Computed values

| formula | symmetry | system | method | remark | result | experiment |
|---|---|---|---|---|---|---|
| MgBa2C6O6N6(01-12) slab | R-3, #148 | top layer O (out of CO), then Ba, C (out of CO) and N, from the bulk band edges | HSE06 | - | CBM depth below vacuum 1.36 eV | - |
| HgCuAgGeS4 | I-4, #82 | Li atom occupying a Hg lattice site | HSE06 | - | (0/-) defect level above the top of the valence band 0.04 eV; (0/-) defect level below the bottom of the conduction band 0.99 eV | - |
| cubic diamond (C) | - | substitutional As atom | HSE06 | - | (+/0) defect level above the top of the valence band 5.09 eV; (+/0) defect level below the bottom of the conduction band 0.21 eV | - |
| Ir2NbTi(100) slab | P4/mmm, #123 | top layer 2 Ir, then TiNb | r2SCAN | - | work function φ 4.37 eV | - |
| ReTe2 | P-1, #2 | - | r2SCAN+rVV10 | - | computed monolayer bandgap Eg 1.06 eV; computed Eg,dir (monolayer) 1.30 eV; computed energy gap of an isolated layer including spin–orbit effects 0.99 eV | - |
| UNa2Te2O10(100) slab | C2/m, #12 | top layer Na, then O, from the bulk band edges | r2SCAN | - | CBM depth below vacuum 3.11 eV | - |
| AlIrCa2 | R3m, #160 | - | r2SCAN+rVV10 | - | monolayer strain on release from the crystal 1.0 %; centre-to-centre layer separation in the crystal 7.42 angstrom; shortest interatomic distance between layers 4.25 angstrom | - |
| GdSO5H(10-1) slab | P21/c, #14 | top layer O (out of O4H2), then O (out of GdO), S, O, Gd (out of GdO), O, O3H2 (out of O4H2) and O | r2SCAN | - | displacement of surface oxygen atoms away from the middle of the slab -0.69 angstrom | - |
| cubic Sc2O3 | Ia-3, #206 | Si atom occupying a Sc lattice site paired with a Zr atom occupying a Sc lattice site | r2SCAN | - | binding energy for (Si_Sc–Zr_Sc)^{••} formed from Si_Sc^{•} + Zr_Sc^{•} (isolated defects minus complex) -0.19 eV; binding energy for (Si_Sc–Zr_Sc)^{•} formed from Si_Sc^{•} + Zr_Sc^{×} (isolated defects minus complex) 0.28 eV; binding energy for (Si_Sc–Zr_Sc)^{×} formed from Si_Sc′ + Zr_Sc^{•} (isolated defects minus complex) 0.42 eV; binding energy for (Si_Sc–Zr_Sc)′ formed from Si_Sc′ + Zr_Sc^{×} (isolated defects minus complex) 0.29 eV; binding energy for (Si_Sc–Zr_Sc)′′ formed from Si_Sc′ + Zr_Sc′ (isolated defects minus complex) 0.07 eV | - |
| Fe3V2Ge2(10-11) slab | R3m, #160 | top layer Ge, then Fe, V, Fe, Ge and Fe | r2SCAN | - | work function φ 4.47 eV | - |
| hexagonal antiperovskite Ba3SbN | - | O atom occupying a N lattice site | HSE06 | - | (+/0) defect level above the top of the valence band 1.43 eV; (+/0) defect level below the bottom of the conduction band 0.00 eV | - |
| TiSrO3 | P4mm, #99 | - | r2SCAN | - | distance to the convex hull 0.0 meV/atom; cohesive energy 6.45 eV/atom; theoretical density 5.10 g/cm^3 | TiSrO3 (Pm-3m): density = 5.1 g/cm³ |
| wolframite-type WMgO4 | - | Mg-site vacancy | HSE06 | further charges may be stable | (3+/2+) defect level above the top of the valence band 0.71 eV; (3+/2+) defect level below the bottom of the conduction band 4.14 eV; (2+/2-) defect level above the top of the valence band 1.33 eV; (2+/2-) defect level below the bottom of the conduction band 3.51 eV | - |
| M'-TaYO4 | P2/c, #13 | Mg atom occupying an Y lattice site | r2SCAN with HSE06 band edges | - | zero-phonon line (ZPL) for electron capture at q = 0 4.73 eV; E_rel (e⁻ capture at q = 0) 1.37 eV; ⟨ħω⟩ (e⁻ capture, initial q = 0) 57 meV; HR factor S, lower limit (e⁻ capture, charge state 0) 24.0; classical ΔEb for nonradiative electron capture at charge 0 2.06 eV; Eem (radiative e⁻ capture, initial charge 0) 3.36 eV | - |
| SnRb2Te5(101) slab | I4/mcm, #140 | top layer half a layer of RbTe, then Te | r2SCAN+rVV10 | - | direction-averaged surface stress (tensile positive) 0.2 N/m | - |
| xenotime TmPO4(110) slab | - | top layer 2 O, then TmP, from the bulk band edges | r2SCAN | 4f levels left out | IP 8.34 eV | - |